Compound	Symmetry	System	Theory	Result
AlCr4V	F-43m	point defect Fe_Cr, site fraction 1/16	HSE06	density of states within about 0.4 eV of the Fermi energy 0.364 states/eV per atom
LaYPd2In4	Amm2	(010) surface, 11.4 Å film	r2SCAN	mean nearest-neighbour (NN) spacing 2.818 Å; z_max − z_min of the slab's atomic positions 9.447 Å; shortest interatomic distance d_min 2.718 Å
CoTi	Pm-3m	point defect Ga_Co, site fraction 1/16	PBEsol	unit-cell parameter a 2.953 Å; average bond length at the dopant site (8 nearest neighbors) 2.624 Å; volume change per atom 1.310 %
Hf4ScNb11C16	Immm	-	HSE06	density of states within about 0.4 eV of the Fermi energy 0.254 states/eV per atom
NiCu3	-	(001) film, about 13 Å thick ({10-10} on the underlying hexagonal axes)	PBEsol	work function φ 4.9 eV
chalcopyrite CuGaS2	I-42d	Ti substituting for Ga, 6.25% Ti	r2SCAN	total spin magnetic moment of the cell 1 μB; max. atomic spin moment m_s 0.803 μB
HfPt3Se6Te2	P3m1	neutral point defect Pt_Te (site 1 of 2), supercell size: 36 atoms	HSE06+D3(BJ)	density of states within about 0.4 eV of the Fermi energy 0.116 states/eV per atom
BaCu2Te2	Pnma	-	LDA	calculated electronic band gap 0.7 eV